Task: estimate the r²SCAN result for SiO2 (silica) (No. 152) (low-quartz structure, stretched by the same strain along both in-plane axes of (0001), thickness free to change) (remark: past the first instability in r2SCAN).
Answer: mean in-plane true stress (at 34% biaxial strain) 50.4 GPa, mean in-plane true stress (at 36% biaxial strain) 53.4 GPa, mean in-plane true stress (at 38% biaxial strain) 55.8 GPa and mean in-plane true stress (at 39% biaxial strain) 55.9 GPa

Task: estimate the r²SCAN result for Ru (P63/mmc) (in biaxial tension in (10-10), equal strains in the plane, free along its normal).
Answer: mean in-plane true stress (at 0.8% biaxial strain) 5.45 GPa, mean in-plane true stress (at 2% biaxial strain) 12.9 GPa and mean in-plane true stress (at 4% biaxial strain) 23.4 GPa

Q: What does PBEsol give for Al2O3 (R-3c) (corundum-type structure, in biaxial tension in (10-10), equal strains in the plane, free along its normal)?
A: The mean in-plane true stress (at 0.8% biaxial strain) is 3.92 GPa, the mean in-plane true stress (at 2% biaxial strain) is 9.43 GPa, the mean in-plane true stress (at 4% biaxial strain) is 17.6 GPa, the mean in-plane true stress (at 6% biaxial strain) is 24.3 GPa and the mean in-plane true stress (at 8% biaxial strain) is 29.6 GPa.

Task: estimate the RPBE result for Si (silicon) (No. 227) (biaxial tension, ε_xx = ε_yy, σ_zz = 0, z ⊥ (110)).
Answer: mean in-plane true stress (at 12% biaxial strain) 14.9 GPa, mean in-plane true stress (at 14% biaxial strain) 15.6 GPa, mean in-plane true stress (at 16% biaxial strain) 15.9 GPa, mean in-plane true stress (at 18% biaxial strain) 15.9 GPa, mean in-plane true stress (at 20% biaxial strain) 15.7 GPa and mean in-plane true stress (at 22% biaxial strain) 15.2 GPa

Q: What does RPBE give for CoSi2 (Fm-3m) (fluorite-type structure, in biaxial tension in (100), equal strains in the plane, free along its normal) (remark: past the first instability in r2SCAN)?
A: The mean in-plane true stress (at 26% biaxial strain) is 27.6 GPa, the mean in-plane true stress (at 28% biaxial strain) is 27.3 GPa and the mean in-plane true stress (at 30% biaxial strain) is 26.8 GPa.

Task: estimate the r²SCAN result for SiC (P63mc) (4H polytype, in biaxial tension in (10-10), equal strains in the plane, free along its normal) (remark: past the first instability in r2SCAN).
Answer: mean in-plane true stress (at 16% biaxial strain) 46.6 GPa, mean in-plane true stress (at 18% biaxial strain) 47.1 GPa, mean in-plane true stress (at 20% biaxial strain) 47.0 GPa, mean in-plane true stress (at 22% biaxial strain) 46.2 GPa and mean in-plane true stress (at 24% biaxial strain) 44.7 GPa

Task: estimate the PBEsol result for AlN (aluminum nitride) (No. 186) (hexagonal wurtzite, stretched by the same strain along both axes in (0001), thickness unconstrained).
Answer: mean in-plane true stress (at 0.8% biaxial strain) 3.50 GPa, mean in-plane true stress (at 2% biaxial strain) 8.32 GPa, mean in-plane true stress (at 4% biaxial strain) 15.2 GPa, mean in-plane true stress (at 5% biaxial strain) 17.9 GPa, mean in-plane true stress (at 6% biaxial strain) 20.2 GPa and mean in-plane true stress (at 6.5% biaxial strain) 20.9 GPa

Task: estimate the r²SCAN result for C (carbon) (No. 227) (biaxial tension, ε_xx = ε_yy, σ_zz = 0, z ⊥ (110)).
Answer: mean in-plane true stress (at 12% biaxial strain) 87.5 GPa, mean in-plane true stress (at 14% biaxial strain) 91.7 GPa, mean in-plane true stress (at 16% biaxial strain) 93.1 GPa, mean in-plane true stress (at 18% biaxial strain) 92.1 GPa and mean in-plane true stress (at 20% biaxial strain) 85.3 GPa

Q: What does PBEsol give for W (tungsten) (No. 229) (biaxial tension, ε_xx = ε_yy, σ_zz = 0, z ⊥ (111))?
A: The mean in-plane true stress (at 0.8% biaxial strain) is 4.30 GPa, the mean in-plane true stress (at 2% biaxial strain) is 10.6 GPa, the mean in-plane true stress (at 4% biaxial strain) is 20.2 GPa, the mean in-plane true stress (at 6% biaxial strain) is 28.6 GPa, the mean in-plane true stress (at 8% biaxial strain) is 35.7 GPa and the mean in-plane true stress (at 10% biaxial strain) is 41.5 GPa.

Q: What does r²SCAN give for Al (Fm-3m) (in biaxial tension in (111), equal strains in the plane, free along its normal)?
A: The mean in-plane true stress (at 12% biaxial strain) is 8.43 GPa, the mean in-plane true stress (at 13% biaxial strain) is 8.28 GPa and the mean in-plane true stress (at 14% biaxial strain) is 8.00 GPa.

Task: estimate the PBEsol result for TiSi2 (titanium disilicide) (No. 70) (C54 structure, axes b < a < c, in biaxial tension in (100), equal strains in the plane, free along its normal) (remark: past the first instability in r2SCAN).
Answer: mean in-plane true stress (at 10% biaxial strain) 26.1 GPa, mean in-plane true stress (at 12% biaxial strain) 27.3 GPa, mean in-plane true stress (at 14% biaxial strain) 27.2 GPa and mean in-plane true stress (at 16% biaxial strain) 21.1 GPa

Task: estimate the PBEsol result for Ga2O3 (gallium oxide) (No. 12) (monoclinic β-gallia structure, b < c < a, β = 104°, isotropic in-plane tensile strain in (001), stress-free along the normal) (remark: past the first instability in r2SCAN).
Answer: mean in-plane true stress (at 6% biaxial strain) 17.9 GPa, mean in-plane true stress (at 8% biaxial strain) 22.5 GPa, mean in-plane true stress (at 10% biaxial strain) 25.8 GPa, mean in-plane true stress (at 10.5% biaxial strain) 26.0 GPa, mean in-plane true stress (at 11% biaxial strain) 25.9 GPa and mean in-plane true stress (at 11.5% biaxial strain) 25.1 GPa

Task: estimate the r²SCAN result for TiN (titanium nitride) (No. 225) (biaxial tension, ε_xx = ε_yy, σ_zz = 0, z ⊥ (100)) (remark: past the first instability in r2SCAN).
Answer: mean in-plane true stress (at 6% biaxial strain) 28.3 GPa, mean in-plane true stress (at 8% biaxial strain) 33.1 GPa, mean in-plane true stress (at 10% biaxial strain) 36.7 GPa, mean in-plane true stress (at 12% biaxial strain) 39.0 GPa, mean in-plane true stress (at 14% biaxial strain) 40.0 GPa and mean in-plane true stress (at 16% biaxial strain) 40.4 GPa

Q: What does RPBE give for GaAs (gallium arsenide) (No. 216) (biaxial tension, ε_xx = ε_yy, σ_zz = 0, z ⊥ (100))?
A: The mean in-plane true stress (at 0.8% biaxial strain) is 0.79 GPa, the mean in-plane true stress (at 2% biaxial strain) is 1.86 GPa, the mean in-plane true stress (at 4% biaxial strain) is 3.46 GPa, the mean in-plane true stress (at 6% biaxial strain) is 4.82 GPa, the mean in-plane true stress (at 8% biaxial strain) is 5.96 GPa and the mean in-plane true stress (at 10% biaxial strain) is 6.91 GPa.

Task: estimate the r²SCAN result for Ge (germanium) (No. 227) (biaxial tension, ε_xx = ε_yy, σ_zz = 0, z ⊥ (110)).
Answer: mean in-plane true stress (at 12% biaxial strain) 11.6 GPa, mean in-plane true stress (at 14% biaxial strain) 12.2 GPa, mean in-plane true stress (at 16% biaxial strain) 12.3 GPa and mean in-plane true stress (at 18% biaxial strain) 12.2 GPa

Task: estimate the RPBE result for GaN (gallium nitride) (No. 186) (hexagonal wurtzite, stretched by the same strain along both axes in (10-10), thickness unconstrained).
Answer: mean in-plane true stress (at 12% biaxial strain) 25.5 GPa

Q: What does PBEsol give for Cu (copper) (No. 225) (biaxial tension, ε_xx = ε_yy, σ_zz = 0, z ⊥ (110)) (remark: past the first instability in r2SCAN)?
A: The mean in-plane true stress (at 8% biaxial strain) is 17.8 GPa, the mean in-plane true stress (at 10% biaxial strain) is 20.4 GPa, the mean in-plane true stress (at 12% biaxial strain) is 22.5 GPa, the mean in-plane true stress (at 14% biaxial strain) is 24.0 GPa, the mean in-plane true stress (at 16% biaxial strain) is 25.0 GPa and the mean in-plane true stress (at 18% biaxial strain) is 25.6 GPa.

Q: What does RPBE give for WSi2 (I4/mmm) (C11b structure, in biaxial tension in (100), equal strains in the plane, free along its normal) (remark: past the first instability in r2SCAN)?
A: The mean in-plane true stress (at 10% biaxial strain) is 28.0 GPa, the mean in-plane true stress (at 11.2% biaxial strain) is 28.6 GPa, the mean in-plane true stress (at 12% biaxial strain) is 28.5 GPa, the mean in-plane true stress (at 12.5% biaxial strain) is 28.0 GPa, the mean in-plane true stress (at 13% biaxial strain) is 26.9 GPa and the mean in-plane true stress (at 14% biaxial strain) is 22.5 GPa.

Q: What does RPBE give for TaN (tantalum nitride) (No. 187) (WC-type phase, biaxial tension in (0001), ε_xx = ε_yy, σ_zz = 0, z normal to the plane) (remark: past the first instability in r2SCAN)?
A: The mean in-plane true stress (at 16% biaxial strain) is 59.0 GPa, the mean in-plane true stress (at 18% biaxial strain) is 60.2 GPa, the mean in-plane true stress (at 20% biaxial strain) is 60.7 GPa, the mean in-plane true stress (at 22% biaxial strain) is 60.4 GPa, the mean in-plane true stress (at 24% biaxial strain) is 59.6 GPa and the mean in-plane true stress (at 26% biaxial strain) is 58.4 GPa.

Task: estimate the r²SCAN result for InP (indium phosphide) (No. 216) (biaxial tension, ε_xx = ε_yy, σ_zz = 0, z ⊥ (110)).
Answer: mean in-plane true stress (at 0.8% biaxial strain) 1.07 GPa, mean in-plane true stress (at 2% biaxial strain) 2.61 GPa, mean in-plane true stress (at 4% biaxial strain) 4.96 GPa, mean in-plane true stress (at 6% biaxial strain) 7.01 GPa, mean in-plane true stress (at 8% biaxial strain) 8.68 GPa and mean in-plane true stress (at 10% biaxial strain) 9.99 GPa